DFT results

With DFT (r2SCAN), we obtain for Pr5As2O10Cl in C2/m, no. 12 a G of 39 GPa and an E of 103 GPa.
With DD-r2SCANH with spin-orbit coupling, we obtain for RbGaH3 in P-62m, no. 189 a difference between the lowest direct and fundamental band gaps (E_dir − E_g) in DD-r2SCANH of 0.46 eV.
Calculations on the (301) surface of NaY14Ga3S12 in Cm with DFT (r2SCAN) (remark: on the second side of (301), with the saddle 0.08 eV below the gas) yield a r2SCAN NH3(g) dissociative chemisorption barrier of 0.00 eV.
Calculations on ScFeSi2 in Pbam with DFT (r2SCAN) yield a calculated density of 4.59 g/cm^3, a decomposition energy ΔE_d (compound minus competing phases) of 39 meV/atom, a cohesive energy of 5.07 eV atom⁻¹ and a DOS at the Fermi level of 0.45 per eV per atom. In experiments on ScFeSi2 (Cmce), the density is 4.52 g/cm³ (X-ray density, X-ray diffraction).
With DFT (r2SCAN), we obtain for Sc5Hg2B8 in R-3m, no. 166 a magnetic moment of 0.00 μB per atom.
Calculations on NaGdOs3Si3 in P4/nmm, no. 129 with DFT (r2SCAN) yield a G of 56 GPa and an E of 140 GPa.
Calculations on RbGaSe3 in C2/m, no. 12 with r2SCAN+rVV10 yield a magnetic moment of 0.00 μB per atom.
Calculations on Mn2Cu2In3 in Pnma, no. 62 with DFT (r2SCAN) yield a bulk modulus B of 72 GPa.
Calculations on LiHf3N4 in Pm-3m, no. 221 with DFT (r2SCAN) yield a calculated density of 11.26 g/cm^3, a decomposition energy ΔE_d (compound minus competing phases) of 41 meV/atom, a cohesive energy of 6.76 eV atom⁻¹ and a DOS at the Fermi level of 0.11 per eV per atom.
With DFT (r2SCAN), we obtain for Mn2Fe3 in C2/c, no. 15 a lowest E_f (antisite pair) of -0.09 eV.
With r2SCAN+rVV10, we obtain for HgS8 in C2, no. 5 a volume of 23.5 Å³/atom.
Calculations on the (1 1 1) Mg6Ni16As7 surface in Fm-3m, no. 225 with RPBE yield an energy of hydrogen adsorption with the revised Perdew–Burke–Ernzerhof (RPBE) functional of -0.52 eV, a ΔE_CH3* (RPBE) of 0.53 eV and a RPBE adsorption energy of H relative to that of CH3 of -1.05 eV.